First-principles data

Zn3GeO4 (R3m), (11-20) surface, 5.1 Å film by PBEsol+D3(BJ) (remark: doubtful: it includes the strain energy of another functional's geometry) => surface energy 1.0 J/m²